DFT results

Q: What does r²SCAN+rVV10 give for Cu6MnMo [P-6m2] (remark: not the ground state)?
A: The magnetization M is 0.54 μ_B/atom.